Simulation summary

rhombohedral indium gallium zinc oxide (ZnInGaO4) (space group R3m, rhombohedral), oxygen vacancies, ordered cell, site: O (nearest neighbors 3 Ga, 1 Zn), charge state: +2, defect conc.: 1e20 cm^-3, carrier scattering excluded, directional avg.
functional: PBEsol (partly with r2SCAN force constants) + T-matrix and Boltzmann transport
remark: the same calculation in r2SCAN missed its lab check on dopants that give free carriers; the defect's scattering is probably a little low; the change in the bonds probably reaches beyond the atoms calculated; the real, disordered material conducts heat much less well; probably a little high, from the phonon mesh; a lower structure may have been missed; this charge state may not be the stable one
1/κ_defective − 1/κ_pristine at 300 K: 10 m K/kW